DFT results

Crystal; Case; Method; Remark; Solute-induced increase in specific grain boundary resistance [fΩ m²]; AR [fΩ m²]; Average electron reflection coefficient [%]; G/A (Landauer) [×10¹⁵ S/m²]
Co substituting for Al at the Σ5 (210)[001] symmetric tilt grain boundary in CsCl-type RuAl; 0.84 solute atoms per nm²; r²SCAN + Landauer transport; "this method missed its lab check on pure metals' clean boundaries; what a magnetic solute adds depends strongly on the functional; the functionals differ on the solute's moment; may not be converged"; 0.050; 1.86; 71.3; 0.3837
nickel-containing Σ = 13 (510)[001] symmetrical tilt boundary in body-centred cubic Mo; interstitial, 1.32 solute atoms per nm²; PBEsol + Landauer transport; "the same calculation in r2SCAN missed its lab check on pure metals' clean boundaries; may not be converged"; 0.029; 0.590; 42.8; 0.7266